First-principles data

Formula & Space group & System & Theory & Remark & Result \\
\hline
PdO2 & Pa-3 & - & r2SCAN & - & density of states N(E) averaged over approximately EF ± 0.4 eV 0.680 states/eV per atom \\
InGa3P2Bi2 & Amm2 & - & WC & - & density of states N(E) averaged over approximately EF ± 0.4 eV 0.128 states/eV per atom \\
LaNb2Ru3 & P4/mmm & - & PBEsol & - & density of states N(E) averaged over approximately EF ± 0.4 eV 0.691 states/eV per atom \\
Ti3PtSe8 & P-3m1 & - & r²SCAN+D3(BJ) & - & density of states N(E) averaged over approximately EF ± 0.4 eV 0.293 states/eV per atom \\
Nb5Co & P2/m & - & optB88-vdW & - & density of states N(E) averaged over approximately EF ± 0.4 eV 1.036 states/eV per atom \\
HfRhCuSi2 & F222 & - & r2SCAN & - & density of states N(E) averaged over approximately EF ± 0.4 eV 0.412 states/eV per atom; highest Gamma-point phonon wavenumber of the calculated cell 530.2 cm-1 \\
Ti10CdIn & C2/m & - & optB88-vdW & - & density of states N(E) averaged over approximately EF ± 0.4 eV 1.394 states/eV per atom \\
HfPtZn & P21/m & - & TM & - & density of states N(E) averaged over approximately EF ± 0.4 eV 0.428 states/eV per atom \\
Sc3YAl8 & P3m1 & - & PBEsol & - & density of states N(E) averaged over approximately EF ± 0.4 eV 0.596 states/eV per atom; Voigt–Reuss–Hill shear modulus 66.42 GPa; Hill-averaged Young's modulus 159.7 GPa; elastic stiffness constant C11 184.8 GPa; elastic stiffness constant C12 42.45 GPa; elastic stiffness constant C13 47.72 GPa \\
Ba8Ge2AsP & I4/mmm & - & mBEEF & - & density of states N(E) averaged over approximately EF ± 0.4 eV 0.505 states/eV per atom \\
MgHfPd2 & Cmmm & - & LDA (VWN) & - & density of states N(E) averaged over approximately EF ± 0.4 eV 0.614 states/eV per atom \\
FeCo3S4 & I-42m & - & r²SCAN+D3(BJ) & doubtful & density of states N(E) averaged over approximately EF ± 0.4 eV 0.366 states/eV per atom; spin polarisation in the vicinity of the Fermi level -49.27 %; highest Gamma-point phonon wavenumber of the calculated cell 368.3 cm-1; maximum local spin moment 2.813 Bohr magnetons \\
Ge3TaC & Pm-3m & - & OFR2 & - & density of states N(E) averaged over approximately EF ± 0.4 eV 0.749 states/eV per atom \\
Ti2IrAl2 & P-1 & - & HSE06 & - & density of states N(E) averaged over approximately EF ± 0.4 eV 0.547 states/eV per atom \\
SrCu2O3 & Pmmn & -0.5% uniaxial strain along [001] & BEEF-vdW & - & density of states N(E) averaged over approximately EF ± 0.4 eV 0.327 states/eV per atom; strain energy per atom 0.162 meV/atom; σ (uniaxial, tension positive) -0.444 GPa \\
ScTiGe & P4/nmm & - & HSE06 & - & density of states N(E) averaged over approximately EF ± 0.4 eV 0.542 states/eV per atom; highest Gamma-point phonon wavenumber of the calculated cell 323.2 cm-1 \\
NbCo2B2 & Fmmm & - & r²SCAN-L & - & density of states N(E) averaged over approximately EF ± 0.4 eV 0.628 states/eV per atom \\
CdSiAsN & I212121 & - & PBEsol+D3(BJ) & - & density of states N(E) averaged over approximately EF ± 0.4 eV 0.087 states/eV per atom \\
ReMo3S4Se2Te2 & P3m1 & - & LDA & - & density of states N(E) averaged over approximately EF ± 0.4 eV 0.306 states/eV per atom \\
Ta3AgAu & I4mm & - & r²SCAN+SOC & - & density of states N(E) averaged over approximately EF ± 0.4 eV 0.574 states/eV per atom; mixing energy relative to Ta3Au2 and Ta3Ag2 in the I4/mmm structure -5.908 meV/atom \\
NbMoRuNi & P-1 & - & vdW-DF2 & - & density of states N(E) averaged over approximately EF ± 0.4 eV 0.820 states/eV per atom \\
TiFeIrIn & F-43m & - & SOGGA & - & density of states N(E) averaged over approximately EF ± 0.4 eV 0.461 states/eV per atom \\
Mo5W & Cmmm & - & r²SCAN+SOC & - & density of states N(E) averaged over approximately EF ± 0.4 eV 0.550 states/eV per atom \\
Ag3Au2Sn & C2 & - & PBEsol & - & density of states N(E) averaged over approximately EF ± 0.4 eV 0.261 states/eV per atom; highest Gamma-point phonon wavenumber of the calculated cell 157.7 cm-1; mixing energy relative to Au5Sn and Ag5Sn in the R32 structure -30.84 meV/atom \\
SrPbFeNbO6 & F-43m & - & WC & not the ground state; doubtful: the run may have ended in a false, metastable or unconverged electronic or spin state & density of states N(E) averaged over approximately EF ± 0.4 eV 0.436 states/eV per atom; spin polarisation in the vicinity of the Fermi level -48.10 %; maximum local spin moment 1.275 Bohr magnetons \\
CaGeIn4S8 & R3m & - & r²SCAN+D3(BJ) & - & density of states N(E) averaged over approximately EF ± 0.4 eV 0.118 states/eV per atom \\
RuPd2Al3 & P4/mmm & - & HSE06 & - & density of states N(E) averaged over approximately EF ± 0.4 eV 0.214 states/eV per atom; highest Gamma-point phonon wavenumber of the calculated cell 407.2 cm-1 \\
Ti6CN5 & P-3m1 & - & vdW-DF-cx & - & density of states N(E) averaged over approximately EF ± 0.4 eV 0.378 states/eV per atom \\
Hf2TaNbSiGe & C2/c & - & r²SCAN+SOC & - & density of states N(E) averaged over approximately EF ± 0.4 eV 0.455 states/eV per atom \\
In4As3N & Pm-3m & - & LDA & - & density of states N(E) averaged over approximately EF ± 0.4 eV 0.518 states/eV per atom \\
Pd3In & R-3m & - & PBEsol & - & density of states N(E) averaged over approximately EF ± 0.4 eV 0.786 states/eV per atom \\
Ti2MoPt & P4/mmm & - & r2SCAN & - & density of states N(E) averaged over approximately EF ± 0.4 eV 0.658 states/eV per atom; highest Gamma-point phonon wavenumber of the calculated cell 323.5 cm-1 \\